* NiCoFe₂ (P6̄m2): LDA (remark: doubtful: it includes the strain energy of another functional's geometry) E_f 0.06 eV atom⁻¹
* LiNbRhIn (F-43m): r²SCAN E_f -0.45 eV atom⁻¹
* WMo3O8 (Immm): GGA-PBEsol E_f -2.03 eV atom⁻¹
* Cd₂HgSSe₂ (Imm2): TPSS E_f -0.44 eV atom⁻¹
* MgGe3S2Se2 (R-3m): r²SCAN E_f -0.49 eV atom⁻¹
* Zn₂AgMgTe₄ (Ama2): PET-OMat-S (machine-learned potential) E_f -0.42 eV atom⁻¹
* Cd₂Rh₃Ba (P6/mmm): GGA-PBEsol E_f -0.08 eV atom⁻¹
* PdK₂O₂ (Cmc2₁): GGA-PBEsol E_f -1.10 eV atom⁻¹
* HfSc₅N₆ (C2/m): GGA-PBEsol E_f -2.14 eV atom⁻¹
* Au₄Si (P4/nmm): GAM (remark: doubtful: it includes the strain energy of another functional's geometry) E_f 0.05 eV atom⁻¹
* Tl₅Ti₄Sc (P4/mmm): optB88-vdW (remark: doubtful: it includes the strain energy of another functional's geometry) E_f 0.12 eV atom⁻¹
* CuKRb₂Cs₂P₂ (R3̄m): HSE E_f -0.23 eV atom⁻¹
* germanium carbide (P3m1): GGA-PBEsol E_f 0.78 eV atom⁻¹
* Si₂H₇NS (Cc): rVV10 E_f -0.23 eV atom⁻¹
* glaserite-type V₂ErK₃O₈ (P3̄m1): r²SCAN E_f -2.87 eV atom⁻¹
* Sc2CF2 (R-3m): LDA E_f -2.62 eV atom⁻¹
* NiMnCo₂Fe₆ (P4mm): rVV10 (remark: doubtful: it includes the strain energy of another functional's geometry) E_f 0.05 eV atom⁻¹
* Ti₂ScCaBa₂O₉ (P3̄m1): GGA-PBEsol E_f -3.11 eV atom⁻¹
* GeIrSi (Pnma): r²SCAN E_f -0.26 eV atom⁻¹
* C3I3N3 (R-3c): HSE06+D3(BJ) E_f 0.19 eV atom⁻¹; vs expt.: CNI (R3m): formation enthalpy 39.71 kcal/mol (298 K)
* ZrCsI₃ (P6₃/mmc): LDA (remark: doubtful: it includes the strain energy of another functional's geometry) E_f -1.59 eV atom⁻¹
* SnAl₂Rh₂ (P3̄m1): HSE E_f -0.83 eV atom⁻¹
* ordered Mg₀.₅Zn₀.₅HfPt₂ (R3̄m): MACE-MPA-0 (machine-learned potential) E_f -0.95 eV atom⁻¹
* Au₈Pt (I4/mmm): PET-OMAD-S (machine-learned potential) E_f 0.01 eV atom⁻¹